First-principles data

## Pt<sub>9</sub>SbY<sub>2</sub> (P4/mmm)
r2SCAN meta-GGA results
states at the Fermi level per eV per atom of its element (Y 4d): 0.12
states at the Fermi level per eV per atom of its element (Pt 5d): 0.48
states at the Fermi level per eV per atom of its element (Sb 5s): 0.016
states at the Fermi level per eV per atom of its element (Sb 5p): 0.22

## AuRu<sub>2</sub>Y<sub>4</sub> (R-3m)
r2SCAN meta-GGA results
states at the Fermi level per eV per atom of its element (Y 4d): 0.53
states at the Fermi level per eV per atom of its element (Ru 4d): 0.27
states at the Fermi level per eV per atom of its element (Au 5d): 0.024